IrAsTe (P21/c) by DFT-PBEsol => Voigt–Reuss–Hill shear modulus 83.27 GPa, E_VRH 210.1 GPa, νH 0.261, longitudinal sound velocity vl (polycrystalline) 4.896 km s⁻¹, S-wave velocity of the polycrystalline material 2.783 km s⁻¹, elastic Debye temperature θD 337.5 K
Mg2CrFeAl2O8 (Imm2) by PET-OMat-S (machine-learned potential) (remark: not the ground state) => Voigt–Reuss–Hill shear modulus 70.39 GPa, E_VRH 186.1 GPa, largest normal-mode wavenumber at the simulation cell's Brillouin-zone center 737.1 cm⁻¹, ΔE_mix vs. Imma MgFeAlO₄ and Imma MgCrAlO₄ -0.198 meV atom⁻¹, νH 0.322, longitudinal sound velocity vl (polycrystalline) 8.295 km s⁻¹